According to r2SCAN+rVV10, the band of the Si-Cl stretch of Cl bonded to Si (mixed with the motion of the slab's own bonds; one mode per cell) at the reacting site after the step SiH3Cl(g) → SiH3* + Cl* (at two bonded surface atoms (bare Si and bare Si)) on H/Si(110) (H-capped everywhere but the reacting site) (supercell cross-section 1.3 nm²) (remark: not checked against measurements; this method's intensities are noisy on Si and Ge, and weak ones by twofold or more; the product may have lower forms) has an infrared band strength per cell for out-of-plane polarisation of 5.3 km/mol.